First-principles data

Q: What does r²SCAN give for CoPt₂ [P3̄m1, #164] (remark: the magnetic order is undecided)?
A: The magnetic moment per atom is 0.88 μB/atom.